| formula | symmetry | system | theory | remark | defect formation energy [eV] |
|---|---|---|---|---|---|
| Ge3SSeTe | P1 | neutral Ge-site vacancy (next to 2 S, 3 Se and 1 Te), pure-element reservoirs, 36-atom supercell | HSE06 hybrid DFT | doubtful: it includes the strain energy of another functional's geometry | 0.4 |
| Sr-Ag-Al compound SrAgAl6 | P4/mmm | neutral Al-site vacancy (5-fold site), pure-element reservoirs, 32-atom supercell | rSCAN | doubtful: it includes the strain energy of another functional's geometry | 1.3 |
| Al2GaAs2Sb | Imm2 | neutral As-site vacancy, pure-element reservoirs, 30-atom supercell | r2SCAN+D3(BJ)-ATM | - | 4.3 |
| Sr-Mg-Al compound SrMg7Al5 | Cm | neutral Mg-on-Al antisite (12-fold site), pure-element reservoirs, 26-atom supercell | rSCAN | doubtful: it includes the strain energy of another functional's geometry | 0.0 |
| Cu2Tl2GeTe4 | Fmm2 | neutral Tl-on-Te antisite (site 2 of 2), pure-element reservoirs, 36-atom supercell | HSE06 hybrid DFT | doubtful: it includes the strain energy of another functional's geometry | 1.6 |
| HfZr2TaSe8 | P2/m | neutral Zr vacancy (site 2 of 2), 24-atom cell, from the pure elements | optB88-vdW | doubtful: it includes the strain energy of another functional's geometry | 6.7 |
| Sr2AuZn3 | Fmmm | neutral Zn vacancy (site 1 of 2), 36-atom cell, from the pure elements | DFT (PBEsol) | - | 0.6 |
| SnPt3S8 | - | neutral S vacancy (site 2 of 4) in a sheet, 36-atom cell, from the pure elements | r2SCAN+SOC | doubtful: it includes the strain energy of another functional's geometry | 2.1 |